CaPt₄As₆ (C2/c, No. 15) by r2SCAN → nearest-neighbour As–As distance 2.41 Å, shortest Pt–As bond length 2.44 Å, shortest Ca–Pt bond length 2.93 Å
Mg₂Ag₃Ga₄ (C2/m, No. 12) by r2SCAN → shortest Ag–Ga bond length 2.85 Å, shortest Mg–Ag bond length 2.86 Å